Computed values

Formula	Space group	Case	Functional	Remark	Result
Sr-Si co-doped wurtzite GaN with 4.17% Sr and 4.17% Si on the cation sites	-	fully relaxed, single Ga$_{44}$Sr$_2$Si$_2$N$_{48}$ SQS	r2SCAN	not checked against measurements	electromechanical coupling kt² 1.4 %
dissociative electron attachment to gas-phase NiClBr yielding NiBr⁻ + Cl	-	-	CCSD(T)//ωB97X-D3(BJ)	not checked against measurements; a ground state's spin is unsure	thermochemical threshold energy at 0 K 2.42 eV
perovskite-type SrTiO$_3$ in which zirconium replaces 1 of the titanium atoms in 4 formula units	-	+1% biaxially strained (001) layer, P1 symmetry, pseudocubic setting with a ≤ b, single domain, fixed cell at 0 K	LDA	the same calculation in r2SCAN+rVV10 missed its lab check; for one orientation of the dopants; the cell is polar, so this may be a frozen ferroelectric's response; omits the quantum motion that keeps real SrTiO3 non-polar	lowest principal static permittivity 62.8; middle principal static permittivity 63.0; highest principal static permittivity 76.6
low-density amorphous structure of InGaZnO$_4$ at 5.53 grams per cubic centimetre	-	In atom (bonded to 5 O at 2.07 to 2.21 Å), no defects, quench #7	r²SCAN with semicore states	such values missed their lab check, which had only other elements; a learned potential made the glass	quadrupole coupling C_Q of ¹¹⁵In 460 MHz
clean Si(001)-(2×1)	-	reaction Si3H8(g) → Si3H7* + H* (dissociative adsorption) at the two atoms of one dimer (bare Si and bare Si), 2.36 nm² surface cell	RPBE//r²SCAN+rVV10	not checked against measurements	adsorption energy before reaction (negative if bound) 0.19 eV; reaction energy (from the separated reactants to the product) -1.66 eV
AbA CaC AbA-stacked MoSe$_2$/WSe$_2$/MoSe$_2$ heterotrilayer	-	atomic planes listed from the bottom, A/B/C for anions, layers strained to share one in-plane unit cell	rev-vdW-DF2 with spin-orbit coupling	not checked against measurements	valence band maximum relative to the vacuum above (at Γ) -5.195 eV; share of the valence band maximum on layer 1 from the bottom 18 %; share of the valence band maximum on layer 2 from the bottom 64 %; share of the valence band maximum on layer 3 from the bottom 18 %; conduction band minimum relative to the vacuum above (at 0.56 of the way from Γ to K) -4.220 eV; share of the conduction band minimum on layer 1 from the bottom 28 %
hydroxylated monoclinic HfO$_2$($\bar{1}$11) with 2.3 terminal and 2.3 bridging OH/nm²	-	reaction O-H* + HfBr4 → O-HfBr3* + HBr (first ligand exchange), 1.31 nm² surface cell	transition-state theory on HSE06-D3(BJ)//r²SCAN+rVV10	r2SCAN+rVV10 missed its lab check on barriers; a lower path may exist; other bonds change too; the products lie above the transition state	log10 of the rate constant of crossing the barrier in s⁻¹ (from the adsorbed state, 100 °C) 2.8; log10 of the rate constant of crossing the barrier in s⁻¹ (from the adsorbed state, 200 °C) 4.9; log10 of the rate constant of crossing the barrier in s⁻¹ (from the adsorbed state, 300 °C) 6.2; log10 of the rate constant of crossing the barrier in s⁻¹ (from the adsorbed state, 400 °C) 7.2
the reaction HCOOH* → CHOH* + O* on Ru(0001) precovered with 1.9 (EtCp) per nm²	-	1.59 nm² cell	optB88-vdW//rev-vdW-DF2	the same calculation in rev-vdW-DF2 missed its lab check on clean surfaces' barriers; an adsorbed state may be short-lived	reverse activation barrier from the separately adsorbed products 1.19 eV
missing O atom with S added, near the boundary of amorphous Al$_2$O$_3$ on amorphous InGaZnO$_4$	-	6.4 Å into the a-InGaZnO$_4$ from interface 1	HSE06	one site in one model; the defect moves or rebonds away from this site; a lower structure may be missing; its depth differs with its charge; not checked against measurements	binding energy (positive if bound) relative to a free S atom (charge +2 before and after) 1.56 eV; binding energy (positive if bound) relative to a free S atom (Fermi level at the VBM of amorphous InGaZnO4) 2.22 eV; binding energy (positive if bound) relative to a free S atom (Fermi level at mid-gap of amorphous InGaZnO4) 1.56 eV
reaction Ni(iPr-dad)2(g) + 3 AlH3(N(CH3)3)(g) → NiAl3(s) + 4 CH3CH(CH3)NCH2(g) + 3 N(CH3)3(g) + 5/2 H2(g)	-	iPr-dad: 1,4-diisopropyl-1,4-diazabutadiene	RPBE//rev-vdW-DF2	this method missed its lab check, putting depositions too far uphill	electronic reaction energy -2.73 eV; reaction free energy with each gas at 1 bar (200 °C) -6.77 eV; reaction free energy with each gas at 1 bar (300 °C) -7.60 eV; reaction free energy with each gas at 1 bar (400 °C) -8.42 eV
reaction Al(CH3CH(CH2)CH3)2(N(CH3)2)* → Al(CH3CH(CH2)CH3)(N(CH3)2)* + CH3CH(CH2)CH3* on Al/Sc-terminated Al3Sc(111)	-	-	rev-vdW-DF2	-	Al-C distance in the transition state (breaking bond) 2.95 Å; magnitude of the transition state's imaginary frequency (rigid slab) 83 cm-1; net Bader charge on the adsorbate in the transition state -1.14 e; zero-point correction to the forward barrier -0.01 eV
am-Al$_2$O$_3$ with a surface OH concentration of 7.2 per nm²	-	C atom (bonded to 3 H and Si; one of 3 alike) of intact adsorbed SiMe3(NMe2), θ = 0.90 nm⁻²	HSE06 ΔSCF on r²SCAN+rVV10 geometries	its lab check passed, but had no case like this; one small patch, and a learned potential made the glass; the surface is metastable, as it has a lower form	core-level C 1s binding energy (from the vacuum level of the adsorbate-free surface, calibrated to one measured line) 289.75 eV
gas-phase proton-transfer reaction SiHCl$_3$ + CH$_3$CH(CH$_3$)OH → SiCl$_3$OCH(CH$_3$)$_2$ + H$_2$	-	-	transition-state theory with Eckart tunneling on PW6B95-D3(BJ)//ωB97X-D3(BJ)	the same calculation in ωB97M-V missed its lab check on rates	log10 of the rate constant in cm³ molecule⁻¹ s⁻¹ (100 °C, high-pressure limit) -30.0; log10 of the rate constant in cm³ molecule⁻¹ s⁻¹ (200 °C, high-pressure limit) -27.0; log10 of the rate constant in cm³ molecule⁻¹ s⁻¹ (300 °C, high-pressure limit) -25.1; log10 of the rate constant in cm³ molecule⁻¹ s⁻¹ (400 °C, high-pressure limit) -23.6
gaseous Sn(O)Me2	-	name: dimethyloxotin	ωB97X-D3(BJ)	-	Sn-O distance 1.823 Å; Sn-C distance (center to ligand) 2.131 Å; C-Sn-C angle 113 degrees; C-Sn-O angle 124 degrees
aqueous cleavage of the Si-O bond of Si(OH)2(O⁻)-OSiH3 (a cluster model of SiO2 in an alkali) by HF with H3O⁺	-	associative route in 1 M pre-associated etchant with 3 extra explicit solvent waters	ωB97M-V/C-PCM//B3LYP-D4	this method missed its lab check; in ωB97M-V/SMD it lies below a neighboring minimum, so is no barrier from that side	Gibbs energy of the third transition state relative to the separated reactants (Si-O breaks, 25 °C) -96.3 kJ/mol
reaction Ru(acac)* + H* → Ru* + Hacac* on Al-terminated RuAl(100)	-	Hacac: acetylacetone (enol), acac: acetylacetonate	harmonic transition-state theory on rev-vdW-DF2	this method missed its lab check on barriers; the barrier may be far too high, as the path may not begin at the reactant's lowest pose; only an estimate, as no saddle converged	log10 of the forward rate constant in s⁻¹ (200 °C, per site at unit coverages) -5.5; log10 of the forward rate constant in s⁻¹ (300 °C, per site at unit coverages) -2.1; log10 of the forward rate constant in s⁻¹ (400 °C, per site at unit coverages) 0.3; log10 of the backward rate constant in s⁻¹ (300 °C, per site at unit coverages) 3.7
stacking fault on (0 0 1) with displacement vector 1/4[1 1 0] in C54 TiSi2	-	axes labelled so that a < b < c	r2SCAN	-	excess volume per area 0.09 Å; shortest Si-Si distance 2.51 Å; shortest Si-Ti distance 2.54 Å; shortest Ti-Ti distance 3.18 Å
methylated a-SiO$_2$ slab modeling SiOCH, bearing 2.8 Si-CH$_3$ groups and 1.4 OH groups per nm²	-	reaction toluidine → C7H8N* + H* (by N-H scission, opening one of the surface's Si-O bonds; toluidine = p-toluidine), 1.45 nm² supercell	r²SCAN+rVV10	one patch of a glass that a learned potential made; the slab may have a lower form	Bader charge of the reacting Si atom at the transition state 3.32 e; Bader charge of the reacting O atom at the transition state -1.55 e; Bader charge of the reacting N atom at the transition state -1.48 e; Bader charge of the reacting H atom at the transition state 0.58 e
the reaction SiCl2SiCl3* → SiCl3* + SiCl2* on Si-terminated ZrSi2(021) (axes c < a < b)	-	-	rev-vdW-DF2	this method missed its lab check	activation barrier from the adsorbed reactant 0.74 eV
BN	F-43m	As on N's site, neutral, 1e20 defects/cm³	r²SCAN + T-matrix and Boltzmann transport	this method missed its lab check	reduction of the lattice thermal conductivity at 300 K 59 %; added thermal resistivity at 300 K 1.8 m K/kW
WSi2	I4/mmm	Ni on Si's site	RPBE on r²SCAN geometries	not checked against measurements; may not be converged with the cell's size	solution energy (against bulk Ni and bulk Si) 0.96 eV
organosilicate glass (SiCOH) in porous form (methyl:Si = 2:3, cell formula Si$_{27}$C$_{18}$O$_{45}$H$_{54}$)	-	one CO2 molecule, site of lowest insertion energy in one supercell, nearest atom of the unperturbed glass 2.83 Å from its center, tightest contact O–H 2.72 Å	r²SCAN on r²SCAN+rVV10 geometries	not checked against measurements; the glass is a bond-switching model	solution energy (from the free gas, negative if bound) -0.17 eV
Si0.5Ge0.5(100)-(2×1), with one Cl on each dimer atom	-	etch step (*Si)SiCl3 → *SiCl + SiCl2(g) (SiCl2 leaving; once the site has reacted with 2 HCl), 1.22 nm² cell	r²SCAN+rVV10	includes the strain of a crowded layer; one random arrangement of the alloy	Si-Cl distance at the transition state (a bond that the reaction forms) 2.15 Å; Si-Cl distance at the transition state (a bond that the reaction breaks) 2.92 Å; Si-Si distance at the transition state (a bond that the reaction breaks) 2.97 Å; lower bound on the transition state's imaginary frequency 75 cm-1
amorphous-phase In$_2$O$_3$	-	In atom (bonded to 5 O; 3.04 Å from the defect) at interstitial H (charge -1; as a hydroxyl; nearest metals In at 2.7 Å, In at 2.8 Å, In at 2.9 Å, In at 3.0 Å and In at 3.1 Å)	r2SCAN	not checked against measurements; a learned potential made the glass; it may ionize in a larger cell; metals trap two of the electrons, and in HSE06 such forms are almost never as stable as charge +1; without the cell's charged background, about 0.2 eV higher per unit of positive charge; with the core hole its sign may differ	initial-state In 1s binding-energy shift (relative to its element's mean in the defect-free film) -0.44 eV; initial-state In 1s binding-energy shift (relative to the same atom without the defect) 0.08 eV